Simulation summary

Cr4TlGa [P4/nmm] / PBEsol+DMFT / largest screened d-shell local moment in the paramagnetic phase 1.371 μ_B / maximum instantaneous local moment of a d shell 2.567 μ_B / quasiparticle mass enhancement 2.059